DFT results

## h-boron nitride, Si_i center
HSE results
(+2/+1) level relative to the valence band maximum: 1.99 eV
(+2/+1) level's depth below the conduction band minimum: 3.53 eV
(+1/0) level relative to the valence band maximum: 2.66 eV
(+1/0) level's depth below the conduction band minimum: 2.86 eV
(0/-1) level relative to the valence band maximum: 3.80 eV
(0/-1) level's depth below the conduction band minimum: 1.72 eV

## tetragonal double perovskite barium yttrium tantalate, N_O center, reduced coordinates (0, 0, 0.26), position 4e
r2SCAN with HSE06 band edges results
remark: further charges may be stable
FWHM at room temperature of the luminescence from electron capture by a centre of charge 0: 0.69 eV

## tetragonal Cu3 Ti2 (No. 139), (103)-oriented surface, top layer half a plane of Cu, then Ti, Cu and Cu
r²SCAN results
work function Φ: 3.97 eV

## beta-silicon nitride (No. 176), Pt_Si center, under the most favorable growth conditions for the defect
r2SCAN with HSE06 band edges results
formation energy with the Fermi level at midgap: 7.14 eV

## monoclinic La3 Ru1 Si3 (No. 12), (001)-oriented surface, top layer La, then Si and, on the other side, top layer LaSi, then LaSi
r²SCAN results
surface energy averaged over both terminations: 0.90 J/m²
isotropic part of the mean tensile surface stress: 1.7 N/m

## rhombohedral STO (No. 167), N_O center
r2SCAN with HSE06 band edges results
remark: further charges may be stable; By its imaginary polar vibration the perfect crystal would distort at 0 K, and these numbers are for the undistorted form
(+3/+2) level relative to the valence band maximum: 1.13 eV
(+3/+2) level's depth below the conduction band minimum: 2.28 eV
(+2/-1) level relative to the valence band maximum: 1.48 eV
(+2/-1) level's depth below the conduction band minimum: 1.92 eV

## tetragonal Ag1 K1 Se1 (No. 129), (100)-oriented surface, top layer half a plane of Ag1 K1 Se1, then Ag1 K1 Se1, from the bulk band edges
HSE results
electron affinity (EA): 2.98 eV

## monoclinic S3 Sn2 Tl2 (No. 15), (110)-oriented surface, top layer Tl, then S
r2SCAN+rVV10 results
out-of-plane displacement of outer thallium atoms (positive away from the slab centre): -0.40 angstrom

## c-silicon, S_Si-O_i pair
HSE results
pair binding energy (positive means attraction) for p-type limit, E_F = E_v: 0.43 eV
pair binding energy (positive means attraction) for E_F = E_v + E_g/2: 0.48 eV
pair binding energy (positive means attraction) for n-type limit, E_F = E_c: 0.58 eV
pair binding energy (positive means attraction) for neutral defects: 0.58 eV

## alpha-PbO (P4/nmm), O migration by the vacancy mechanism, charge: -2, path: the easiest that leads in all three directions
r2SCAN+rVV10 on a learned potential's paths results
energy barrier for 3D migration: 1.72 eV

## tetragonal Ba1 O5 Pt1 Sm2 (No. 127), (100)-oriented surface, top layer Sm, then 2 O, from the bulk band edges
r²SCAN results
remark: 4f levels left out
electron affinity (EA): 0.59 eV

## monoclinic Ca1 O4 V2 (No. 11)
r2SCAN+U results
d_NN(V–O): 1.97 angstrom
d_NN(Ca–O): 2.32 angstrom

## anatase (titanium dioxide), Mg_Ti-Y_Ti pair
r²SCAN results
remark: the host may rearrange around Mg_Ti–Y_Ti(+1); a lower state of Mg_Ti–Y_Ti(+1) may be missing; the host may rearrange around Y_Ti(+1)
pair binding energy (positive means attraction) for Mg_Ti^× + Y_Ti^• -> (Mg_Ti-Y_Ti)^•: 0.92 eV

## NaCl-type neodymium bismuthide, (111)-oriented surface, top layer half a plane of Bi, then Nd
r2SCAN+rVV10 results
work function Φ: 4.74 eV

## YOF (P21/c), O vacancy
DD-RSH-CAM results
remark: further charges may be stable
(-1/-2) level relative to the valence band maximum: 7.89 eV
(-1/-2) level's depth below the conduction band minimum: 0.72 eV

## rhombohedral F6 Pd1 Zn1 (No. 148), Pd_Zn center
r2SCAN with HSE06 band edges results
remark: further charges may be stable
FWHM at room temperature of the luminescence from electron capture by a centre of charge +1: 0.44 eV